First-principles data

Bi$_4$Sb$_4$SeS$_3$Te$_8$, 2D slab; SevenNet-0+D3(BJ) (machine-learned potential) (remark: doubtful: the cell and its end members may not have kept one structure); energy of mixing from BiSbSeTe2 and BiSbSTe2 as such sheets: 0.061 meV/atom
Bi$_3$Sb$_3$SeS$_2$Te$_6$, 2D slab; DFT (LDA) (remark: doubtful: the cell and its end members may not have kept one structure); energy of mixing from BiSbSeTe2 and BiSbSTe2 as such sheets: -0.050 meV/atom
Bi2Sb2SeSTe4, sheet; DFT (LDA) (remark: doubtful: it includes the strain energy of another functional's geometry); energy of mixing from BiSbSeTe2 and BiSbSTe2 as such sheets: 1.064 meV/atom